DFT results

Formula	Symmetry	System	Functional	Remark	Result
p(2×2) asymmetric-dimer phase of clean Si₀.₅Ge₀.₅(100)	-	Br atom (bonded to Si of the surface) of reacted HBr (split into Br (on Si) and H (on Ge)), θ = 0.82 nm⁻²	HSE06 ΔSCF on r2SCAN+rVV10 geometries	its lab check passed, but had no case like this; one random arrangement of the alloy; other products may be lower	Br 3d5/2 BE (vs. E_vac of the adsorbate-free surface, one-point calibration to experiment) 73.99 eV
hydroxyl-terminated wurtzite ZnO(0001) with bridging OH at a surface density of 5.6 nm⁻²	-	surface O atom (bonded to H and Zn, and to Zn of the adsorbate; 0.6 Å above the adsorbate-free surface's top heavy atom) beside the adsorbed product of the step O-H* + ZnMe2 → O-ZnMe* + CH4, θ = 0.92 nm⁻²	HSE06 ΔSCF on r2SCAN+rVV10 geometries	its lab check passed, but had no case like this; the slab has an unscreened polarization field; the slab's own field lowers the top's lines by roughly 0.2 eV against the substrate's; the product may have lower forms	O 1s BE (vs. E_vac of the adsorbate-free surface, one-point calibration to experiment) 534.53 eV; O 1s CLS relative to the substrate component 1.42 eV
m-HfO₂	-	sulfur–sulfur complex (S_O–S_O), charge -1, spin 1/2, on the O site with 3 Hf at a mean 2.08 Å and the O site with 3 Hf at a mean 2.08 Å, about C1 symmetry, nucleus: Hf with 7 O at 2.07 to 2.29 Å, 3.09 Å from the atom with the most spin	DD-PBE0 on HSE06 geometries	hardly checked against measurements for such a metal; the orbital term is left out, and may be large; the isotropic part lacks core polarization	¹⁷⁷Hf isotropic hyperfine parameter a_iso -11.6 MHz; dipolar ¹⁷⁷Hf hyperfine coupling constant T (A∥ = a_iso + 2T) 6.10 MHz
bulk ZnSe (F-43m) in which I substitutes for 6.25% of the Se (N_I = 1.4×10²¹ cm⁻³)	-	without spin-orbit coupling, periodic arrangement of neutral dopant atoms, undoped bulk r2SCAN cell dimensions	LAK on r2SCAN geometries	the same calculation in HSE06 missed its lab check; the sampled k-points may miss some valleys	increase in the optical gap ΔEg,opt (undoped host, equal electron density in jellium) 1.370 eV; optical effective mass of the undoped host with the same number of electrons added in a jellium background 0.412 m0; unscreened plasma energy ħω_p of the undoped host at the same electron density in jellium 2.14 eV
aqueous equilibrium [Hg(C3H3O4)(OH)(H2O)2] + C3H2O4²⁻ ⇌ [Hg(C3H2O4)2(H2O)2]²⁻ + H2O	-	ligand, in any protonation state: malonate	r2SCAN-D4/SMD//B3LYP-D4 with 12 explicit outer waters	the same calculation in ωB97M-V/SMD missed its lab check; the method's mean absolute error on like measurements is 2.9 log units	binding constant expressed as log10 K at 25 °C 0.7
substitutional Co on the Al sublattice at the L12 Al₃Sc Σ11[11̄0](113) STGB	-	one impurity atom per 1.11 nm²	r²SCAN	not checked against measurements	segregation energy at the most stable site, relative to a substitutional site in bulk Al₃Sc (negative = favorable segregation) 0.12 eV
cubic GaAs	-	tellurium–vacancy complex (Te_As–V_Ga), charge 0, spin 1, about C3v symmetry, nucleus: Ga with 4 As at 2.44 to 2.47 Å, 2.44 Å from the atom with the most spin, mean of 3 alike	HSE06	the ground state is unsure; probably depends on the cell's size; the isotropic part lacks core polarization	isotropic hf interaction constant a of ⁶⁹Ga -23.6 MHz; b(⁶⁹Ga) (axial hf term, A∥ = a + 2b) 1.17 MHz
silicon vacancy close to the Si(001)/Al₂O₃ interface	-	1.8 Å into the Si from interface 2, the lower (001) face of Si against Al2O3, at a site bonded to 4 Si	HSE06	one site in one model; a nearby site is lower; a lower state of another sort isn't counted; the defect moves or rebonds away from this site; includes a wider rearrangement of the stack; the carrier is trapped on other atoms nearby; this method missed its lab check	thermodynamic charge-state transition energy (0/-1) from the top of the silicon valence band 1.11 eV; EC − Et (0/-1, Si) 0.02 eV; thermodynamic transition level ε(0/-1) relative to the valence band maximum of amorphous Al₂O₃ 4.53 eV; trap level (0/-1) below EC of a-Al₂O₃ 0.91 eV
Au	Fm-3m	free-standing 1.19 nm thick (111) film, 5 atomic layers, with 6.8 H atoms/nm² adsorbed in an ordered layer on the top face, 300 K, current along [10-1]	r²SCAN	not checked against measurements; the adsorbed layer is unstable against desorbing as molecules	conductance per unit width in the ballistic limit (Fermi energy shifted by -0.2 eV) 10.0 G₀/nm; conductance per unit width in the ballistic limit (Fermi energy shifted by -0.1 eV) 10.2 G₀/nm; conductance per unit width in the ballistic limit (Fermi energy shifted by +0.1 eV) 10.1 G₀/nm; conductance per unit width in the ballistic limit (Fermi energy shifted by +0.2 eV) 10.4 G₀/nm
the aqueous half-reaction [As(C6H4O2)(OH)4]⁻ + 2 H⁺ + 2 e⁻ ⇌ [AsO(C6H4O2)]⁻ + 3 H2O	-	ligand, in any protonation state: catecholate	ωB97M-V/SMD//B3LYP-D4 with no outer waters	this method missed its lab check; the method's mean absolute error on like measurements is 0.49 V	standard reduction potential vs. SHE 0.48 V
gaseous Co(tBu-dad)2	-	name: bis(1,4-di-tert-butyl-1,4-diazabutadiene)cobalt	ωB97X-D3(BJ)	-	Co Hirshfeld charge 0.28 e; Hirshfeld charge on each 1,4-di-tert-butyl-1,4-diazabutadiene ligand -0.14 e; Hirshfeld atomic spin population of cobalt 2.48; Hirshfeld spin population on each 1,4-di-tert-butyl-1,4-diazabutadiene ligand -0.74
α-quartz SiO₂(0001) with 9.7 geminal silanols per nm² after 9.7 OH per nm² were exchanged for F	-	one impact of a neutral 25 eV Ar atom, incident along the surface normal, aim point 0.1 Å from the topmost Si, trajectory 0.91 Å from F (1.3 Å above the top) and 0.10 Å from a top Si, T = 0 K, depth measured down from the topmost host atom (negative above)	r2SCAN molecular dynamics	one trajectory, not a mean	nearest-neighbor distance dNN of the projectile at 63.9 fs 2.53 angstrom; nearest-neighbor distance dNN of the projectile at 127.5 fs 2.85 angstrom; nearest-neighbor distance dNN of the projectile at 210.1 fs 3.24 angstrom; nearest-neighbor distance dNN of the projectile at 251.5 fs 3.16 angstrom; nearest-neighbor distance dNN of the projectile at 334.7 fs 3.47 angstrom
H adatom on Ir(211) already carrying 7.3 CO species/nm²	-	surface cell area 1.09 nm²	rev-vdW-DF2	the layer rearranges into a lower form than its reference	Bader charge on the adsorbate (net) -0.11 e; adsorbate-induced work function change 0.00 eV; highest harmonic wavenumber of the adsorbate 1462 cm⁻¹
zinc-blende ZnSe	F-43m	P on Se's site, net spin 0 μB at charge +1 and 1 μB at charge 0	HISS	one vibration describes it poorly; such values missed their lab check	effective mode energy in charge state +1, one-dimensional +1/0 configuration coordinate 24 meV; Huang–Rhys factor S for relaxation in charge state 0 from the geometry of charge state +1 130; effective mode energy in charge state 0, one-dimensional +1/0 configuration coordinate 20 meV
polar orthorhombic (Pca21) Hf0.5Zr0.5O2 with N on 3.12% of the anion sites and compensating vacancies on 1.56% of the O sites	-	(111) film at 0% biaxial strain, one quasi-random Hf16Zr16O61N2 cell, uniform polarization reversal with oxygen crossing the cation planes, through Pbcm	GGA-PBEsol	the same calculation in r2SCAN+rVV10 missed its lab check; real films switch at far lower fields	homogeneous-switching coercive field from the path's steepest slope, forward 19.1 MV/cm; Ec,int from the path's maximum slope, backward direction 18.2 MV/cm
gas-phase electron-impact dissociative ionization of Nb(iPr)Cl₄ to NbCl₄ + iPr⁺ + 2 e⁻	-	-	B2GP-PLYP-D3(BJ)//ωB97X-D3(BJ)	not checked against measurements	thermochemical reaction threshold ΔE(0 K) 8.91 eV